| formula | system | theory | remark | result |
|---|---|---|---|---|
| cleavage of the Al–N bond by H3PO4 in water for the Al(OH)2(H2O)-NHAl(OH)2(H2O) cluster model of AlN | 3 additional explicit H₂O, etchant at 1 mol L⁻¹, path starting with binding of the new group at the metal center | r²SCAN-D4/SMD//B3LYP-D4 | this method missed its lab check; includes the metal's uptake of water; the metal may hold too few waters; forms with a further bridge, which can be much lower, were left out | complexation free energy at 25 °C (reactant complex minus separated reactants) -28.7 kJ mol⁻¹; first transition-state free energy referenced to the reactants at infinite separation (aluminum–oxygen bond formation, 25 °C) -14.9 kJ mol⁻¹; ΔG(separated reactants → intermediate) at 25 °C, with the bond still intact and a new ligand other than water on the metal -65.8 kJ mol⁻¹; ΔG of TS2 vs. separated reactants (Al–N cleavage, 25 °C) -15.2 kJ mol⁻¹; product-complex free energy at 25 °C, referenced to the free reactants -99.1 kJ mol⁻¹ |
| the aqueous cleavage of the Si-O bond of Si(OSi(OH)3)F2-OSi(OH)3 (a cluster model of SiO2) by HF with H3O⁺ | 3 further explicit waters, etchant at 1 mol/L, its parts already together, associative path | ωB97M-V/C-PCM//B3LYP-D4 | this method missed its lab check | complexation free energy at 25 °C (reactant complex minus separated reactants) 27.8 kJ mol⁻¹; free energy of TS1 (Si–F formation with H transfer) relative to the isolated reactants at 25 °C 53.8 kJ mol⁻¹; Gibbs free energy of the first intermediate (adduct) relative to the separated reactants at 25 °C 35.2 kJ mol⁻¹; G_rel of intermediate 2 (adduct, 25 °C, reference: reactants at infinite separation) 45.0 kJ mol⁻¹; product-complex free energy at 25 °C, referenced to the free reactants 22.4 kJ mol⁻¹ |
| the aqueous cleavage of the Si-Si bond of Si(SiH3)F2-SiH3 (a cluster model of silicon) by water (helped by ethylenediamine) | 3 further explicit waters, etchant at 1 mol/L, associative path | ωB97M-V/SMD//B3LYP-D4 | this method missed its lab check | complexation free energy at 25 °C (reactant complex minus separated reactants) 20.7 kJ mol⁻¹; free energy of TS1 (Si–O formation with H transfer) relative to the isolated reactants at 25 °C 31.6 kJ mol⁻¹; Gibbs free energy of the first intermediate (adduct) relative to the separated reactants at 25 °C -34.3 kJ mol⁻¹; G_rel of intermediate 2 (adduct, 25 °C, reference: reactants at infinite separation) -9.0 kJ mol⁻¹; Gibbs energy of the third transition state relative to the separated reactants (Si-Si breaks, 25 °C) 5.7 kJ/mol; free energy of the third intermediate, with the bond cleaved and a new group attached to the centre, with respect to the isolated reactants at 25 °C -15.8 kJ mol⁻¹ |
| rupture of the Si–O linkage in an anionic cluster model of borosilicate glass, Si(OH)3-OB(OH)3⁻, by HF with water as solvent | microsolvated by 3 extra waters, 1 mol/L etchant, associative route | ωB97M-V/SMD//B3LYP-D4 | this method missed its lab check | complexation free energy at 25 °C (reactant complex minus separated reactants) -2.4 kJ mol⁻¹; free energy of TS1 (Si–F formation with H transfer) relative to the isolated reactants at 25 °C 57.5 kJ mol⁻¹; ΔG(separated reactants → intermediate adduct) at 25 °C 6.7 kJ mol⁻¹; ΔG of TS2 vs. separated reactants (Si–O cleavage, 25 °C) 14.2 kJ mol⁻¹; product-complex free energy at 25 °C, referenced to the free reactants -9.8 kJ mol⁻¹ |
| reaction in which OH⁻ cleaves the Sn–N bond of Sn(OH)3-NHSn(OH)3, a model fragment of an oxidised tin nitride surface, in an aqueous medium | reactants plus 3 explicit H2O, etchant conc. 1 M, hydrolysis route | ωB97M-V/C-PCM//B3LYP-D4 | this method missed its lab check; includes the metal's uptake of water; the metal may hold too few waters; forms with a further bridge, which can be much lower, were left out | complexation free energy at 25 °C (reactant complex minus separated reactants) -155.6 kJ mol⁻¹; transition-state Gibbs energy with respect to the separated reactants (Sn–N scission, 25 °C) -101.4 kJ mol⁻¹; product-complex free energy at 25 °C, referenced to the free reactants -149.2 kJ mol⁻¹ |
| aqueous-phase scission of the germanium–oxygen bond in Ge(OH)3-OGe(OH)3 (a molecular model for GeO2) by the Cl⁻ ion | microsolvated by 3 extra waters, 1 mol/L etchant, associative route | PBE0-D3(BJ)/SMD//B3LYP-D4 | this method missed its lab check | complexation free energy at 25 °C (reactant complex minus separated reactants) -9.4 kJ mol⁻¹; first transition-state free energy referenced to the reactants at infinite separation (germanium–chlorine bond formation, 25 °C) 23.5 kJ mol⁻¹; ΔG(separated reactants → intermediate adduct) at 25 °C 15.6 kJ mol⁻¹; ΔG of TS2 vs. separated reactants (Ge–O cleavage, 25 °C) 64.9 kJ mol⁻¹; product-complex free energy at 25 °C, referenced to the free reactants 17.9 kJ mol⁻¹ |
| aqueous cleavage of the Si-C bond of Si(OH)3-CH2Cl (a cluster model of a low-k film, as made or after a plasma) by HF2⁻ | microsolvated by 3 extra waters, 1 mol/L etchant, associative route | r²SCAN-D4/SMD//B3LYP-D4 | this method missed its lab check | complexation free energy at 25 °C (reactant complex minus separated reactants) -0.1 kJ mol⁻¹; free energy of TS1 (Si–F formation with H transfer) relative to the isolated reactants at 25 °C 42.8 kJ mol⁻¹; ΔG(separated reactants → intermediate adduct) at 25 °C 29.5 kJ mol⁻¹; relative Gibbs energy of TS2 at 25 °C (Si-C cleavage and 3 H transfers, separated reactants = 0) 114.8 kJ mol⁻¹; product-complex free energy at 25 °C, referenced to the free reactants -103.9 kJ mol⁻¹ |
| Si-C bond breaking by HF in the water-solvated Si(OSiH3)3-CH3 cluster model of a low-permittivity organosilicate | 3 extra explicit H2O, [etchant] = 1 M, direct route, no adduct | r²SCAN-D4/SMD//B3LYP-D4 | this method missed its lab check | complexation free energy at 25 °C (reactant complex minus separated reactants) 33.8 kJ mol⁻¹; Gibbs energy of the transition state relative to the separated reactants (Si-F forms, Si-C breaks and 4 H transfers, 25 °C) 158.5 kJ/mol; product-complex free energy at 25 °C, referenced to the free reactants -67.7 kJ mol⁻¹ |
| hydrolysis of the Si–Sn bond in the SiGeSn cluster model SiH3-SnH3 by H2O in aqueous solution | extra explicit H2O: 3, medium: pure water, mechanism: direct with no adduct | LC-ωPBE-D3(BJ)/SMD//B3LYP-D4 | this method missed its lab check | complexation free energy at 25 °C (reactant complex minus separated reactants) 20.2 kJ mol⁻¹; relative free energy of the first TS at 25 °C (Si–O formation, Si–Sn rupture and H transfer, separated reactants taken as zero) 92.0 kJ mol⁻¹; free energy at 25 °C of the bond-cleaved intermediate with a new group on the centre, relative to the isolated reactants 81.4 kJ mol⁻¹; Gibbs free energy change from the isolated reactants to the second transition state (involving 2 H transfers) at 25 °C 80.5 kJ mol⁻¹; product-complex free energy at 25 °C, referenced to the free reactants -29.7 kJ mol⁻¹ |
| cleavage of the Ge–O bond by aqueous HF2⁻ in the GeCl2(OH)-OGeH3 cluster model of GeO2 | microsolvated by 3 extra waters, 1 mol/L etchant, associative route | r²SCAN-D4/SMD//B3LYP-D4 | this method missed its lab check | complexation free energy at 25 °C (reactant complex minus separated reactants) 10.9 kJ mol⁻¹; first transition-state free energy referenced to the reactants at infinite separation (germanium–fluorine bond formation, 25 °C) 30.7 kJ mol⁻¹; Gibbs free energy of the first intermediate (adduct) relative to the separated reactants at 25 °C -9.8 kJ mol⁻¹; TS2 free energy at 25 °C referenced to infinitely separated reactants (Ge-F bond forming, 3 H transfers) 13.8 kJ mol⁻¹; G_rel of intermediate 2 (adduct, 25 °C, reference: reactants at infinite separation) -22.5 kJ mol⁻¹; Gibbs free energy change from the isolated reactants to transition state 3 (germanium–oxygen bond scission) at 25 °C 7.4 kJ mol⁻¹ |
| Si nitride Si-N bond cleavage by H2F3⁻ (Si(NHSiH3)2F-NHSiH3 cluster, aqueous phase) | microsolvated by 3 extra waters, 1 mol/L etchant, associative route | r²SCAN-D4/SMD//B3LYP-D4 | this method missed its lab check | complexation free energy at 25 °C (reactant complex minus separated reactants) 20.4 kJ mol⁻¹; free energy of TS1 (Si–F formation with H transfer) relative to the isolated reactants at 25 °C 33.2 kJ mol⁻¹; Gibbs free energy of the first intermediate (adduct) relative to the separated reactants at 25 °C -0.5 kJ mol⁻¹; Gibbs free energy change from the isolated reactants to the second transition state (involving 4 H transfers) at 25 °C 2.5 kJ mol⁻¹; G_rel of intermediate 2 (adduct, 25 °C, reference: reactants at infinite separation) -11.5 kJ mol⁻¹; ΔG(separated reactants → adduct IM3) at 25 °C -16.3 kJ mol⁻¹ |
| Hf–O bond-breaking reaction with two HF in aqueous etching of HfO2, modeled by the Hf(OH)3-OHf(OH)3 cluster | explicit solvation by 3 extra waters, 1 molar etchant in preassociated form, bond from metal to entering group formed first | ωB97M-V/SMD//B3LYP-D4 | this method missed its lab check; includes the metal's uptake of water; the metal may hold too few waters; forms with a further bridge, which can be much lower, were left out | complexation free energy at 25 °C (reactant complex minus separated reactants) -101.1 kJ mol⁻¹; free energy of TS1 (Hf–F formation with H transfer) relative to the isolated reactants at 25 °C -96.3 kJ mol⁻¹; Gibbs free energy of the first intermediate (bond intact, new non-water ligand on the metal) relative to the separated reactants at 25 °C -169.7 kJ mol⁻¹; TS2 free energy at 25 °C referenced to infinitely separated reactants (Hf-F bond forming, 2 H transfers) -119.9 kJ mol⁻¹; Gibbs free energy of the second intermediate (bond intact, new non-water ligand on the metal) relative to the separated reactants at 25 °C -213.9 kJ mol⁻¹; Gibbs free energy of TS3 (2 H transfers) relative to the separated reactants at 25 °C -152.7 kJ mol⁻¹ |